At the r2SCAN meta-GGA level, the (11-1) facet of ZrV47N24 in Cm, #8 shows a surface energy γ of 2.75 J m-2.

According to r2SCAN meta-GGA, the (0001) facet of TaNb2C2 in R-3m, #166 has a surface energy γ of 2.46 J m-2.